Computed values

At the r2SCAN level, Na5V3O8 in P1 shows a largest atom-resolved magnetic moment of 1.33 Bohr magnetons, a spontaneous magnetization of 0.27 T and a magnetic energy difference ΔE = E_other − E_FM (lowest-energy other order) of 9 meV per magnetic atom. At the r2SCAN level, AlRh3 in Pm-3m shows a formation energy per atom of -0.5 eV atom⁻¹.